Cr2CoB2 (space group P4/mbm), (101) face, 6.5 Å film
functional: r2SCAN+rVV10
remark: doubtful: it includes the strain energy of another functional's geometry
γ_surf: 3.69 J/m^2

CaMg3Zn (space group P21/m)
functional: vdW-DF-cx
remark: doubtful: it relaxed to a cell whose proportions differ from the given one's by over 8%
volume per atom: 24.0 Å^3/atom

CsRb3Sr4Sb4 (space group I4mm)
functional: HSE06
me*: 0.23 m_0

Sc2Pd8Te (space group P4/mmm), Ta substituting for Sc, 1 in 6
functional: r2SCAN
a-axis lattice constant: 4.006 Å
unit cell dimension c: 11.45 Å
doped-site bond distance d_avg, averaged over the 12 nearest neighbours: 2.775 Å
relative change in mean atomic volume: -0.137 %

TaRhCu4 (space group F-43m)
functional: rMS-RPBEl
formation enthalpy: -0.14 eV/atom

K5HBr4 (space group I4/mmm), (110) face, 13.0 Å film
functional: optB88-vdW
electron affinity χ: 0.89 eV

CuInCrS4 (space group Imma)
functional: PBEsol+DMFT
largest persistent d-electron local moment in the paramagnet: 3.052 Bohr magnetons
maximum instantaneous local moment of a d shell: 3.297 Bohr magnetons

Mg5IrPt4 (space group P4/mmm), neutral Mg-on-Pt antisite (next to 8 Mg and 6 Pt), 40-atom cell, from the pure elements
functional: PET-MAD-S 1.6 (machine-learned potential)
E_form: 1.70 eV

Zr3VS8 (space group R-3m), sheet, 2 layers
functional: r2SCAN+rVV10
net magnetic moment μ: 0.08 μB/atom

BaCoO2 (space group P3_121), neutral cobalt vacancy (V_Co), 36-atom cell
functional: vdW-DF-C09
total magnetization of the cell: 26 Bohr magnetons
maximum atom-resolved spin moment: 2.517 Bohr magnetons

Mg6In2Ga (space group P-62m), neutral C interstitial, 27-atom cell
functional: r2SCAN
maximum host-atom displacement Δr_max: 0.635 Å

K2MgGeS4 (space group C2), (100) surface, 10.6 Å film
functional: HISS+SOC
calculated lowest direct bandgap: 4.015 eV

BiSb3O2S4 (space group Cm)
functional: PBEsol
volume per atom: 21.4 Å^3/atom

CoOsF6 (space group R-3)
functional: CHGNet 0.3.0 (machine-learned potential)
arithmetic mean of the Voigt and Reuss shear moduli: 18.56 GPa
E_Hill: 45.56 GPa
second-order elastic constant C11: 50.12 GPa
second-order elastic constant C12: 4.32 GPa
second-order elastic constant C13: 23.77 GPa
second-order elastic constant C33: 55.61 GPa

NaAuSe2 (space group P2_1/c), neutral gold vacancy (V_Au), 32-atom cell
functional: PBEsol
remark: doubtful: the moment doesn't fit the electron count, so bands are partly filled on this k-mesh
total magnetization of the cell: 0.543 Bohr magnetons
maximum atom-resolved spin moment: 0.091 Bohr magnetons

Sc5SbSe5, (100) film, about 12 Å thick (on the ordered crystal's own axes), with Al for the outermost Sc
functional: r2SCAN
workfunction: 5.39 eV

PtAu4Ag (space group Cmc2_1), neutral antisite silver on the gold sublattice (Ag_Au) (next to 3 Ag, 7 Au and 2 Pt), 36-atom cell
functional: LDA
D(E) averaged from about 0.4 eV below to about 0.4 eV above EF: 0.361 states/eV per atom

Mn2Ag2AlS6 (space group C2/m), (010) surface, 5.1 Å film
functional: r2SCAN
workfunction: 5.48 eV

Sc2Pd2Pb (space group P4/mbm)
functional: PET-OMat-S (machine-learned potential)
arithmetic mean of the Voigt and Reuss shear moduli: 36.66 GPa
E_Hill: 97.16 GPa
second-order elastic constant C11: 147.4 GPa
second-order elastic constant C12: 81.11 GPa
second-order elastic constant C13: 60.13 GPa
second-order elastic constant C33: 139.3 GPa

Sc2FePt (space group Fm-3m), neutral interstitial oxygen (O_i), 32-atom cell
functional: HSE06
spin polarisation of the electronic states near the Fermi level: -20.61 %
maximum atom-resolved spin moment: 2.829 Bohr magnetons

NbAu2 (space group P6/mmm), titanium substitutional on gold (Ti_Au), 1 in 18
functional: r2SCAN
a-axis lattice constant: 4.660 Å
unit cell dimension c: 2.750 Å
doped-site bond distance d_avg, averaged over the 11 nearest neighbours: 2.871 Å
relative change in mean atomic volume: 0.174 %

LaTa3O9 (space group Pnma), neutral La interstitial, 52-atom cell, from the pure elements
functional: PBEsol
E_form: -0.32 eV

FeW3B4 (space group Pc)
functional: PBEsol
D(E) averaged from about 0.4 eV below to about 0.4 eV above EF: 0.480 states/eV per atom
spin polarisation of the electronic states near the Fermi level: -12.36 %
maximum atom-resolved spin moment: 0.896 Bohr magnetons
excess enthalpy over a mechanical mixture of I41/amd WB and I41/amd FeB: 64.89 meV per atom

U2Rh2In (space group P4/mbm), neutral In vacancy, 30-atom cell
functional: PBEsol
average outward breathing displacement of the defect's nearest neighbours: 0.045 Å
maximum host-atom displacement Δr_max: 0.089 Å

potassium cuprate(III) (KCuO2) (space group Cmcm), (100) face, 8.9 Å film
functional: HSEsol
E_vac − E_VBM: 4.95 eV

MnAl3 (space group I4/mmm)
functional: PBEsol
maximum atom-resolved spin moment: 1.828 Bohr magnetons

Ba2Au4AgSi3 (space group P-4m2), neutral Ag-on-Au antisite (site 2 of 3), 30-atom cell
functional: r2SCAN+SOC
D(E) averaged from about 0.4 eV below to about 0.4 eV above EF: 0.386 states/eV per atom

Ca2LaSbO6 (space group P2_1/c), (001) face, 12.3 Å film
functional: HISS+SOC
remark: doubtful: the cells may differ in a second way, such as a distortion that only some of them made, so their differences needn't come from the stated change
calculated bandgap energy: 4.62 eV

Ta2Zn3Al3 (space group Pmmm), neutral antisite zinc on the aluminum sublattice (Zn_Al) (site 2 of 3), 32-atom cell
functional: r2SCAN+rVV10
D(E) averaged from about 0.4 eV below to about 0.4 eV above EF: 0.266 states/eV per atom

geikielite (magnesium titanate) (space group R-3), bismuth substitutional on magnesium (Bi_Mg), 1 in 8
functional: optB86b-vdW
calculated max. energy gap near EF: 2.393 eV
calculated energy of the lowest unoccupied state relative to the highest occupied state: 0.053 eV
expt.: undoped MgTiO3 (R-3): band gap = 3.7 eV (298 K)

ScCu2Ag3 (space group Imm2)
functional: MS-PBEl
D(E) averaged from about 0.4 eV below to about 0.4 eV above EF: 0.527 states/eV per atom

KCdFBrCl (space group Pm)
functional: HSEsol
remark: doubtful: it includes the strain energy of another functional's geometry
excess enthalpy over a mechanical mixture of P21/m KCdFCl2 and P21/m KCdFBr2: 2.199 meV per atom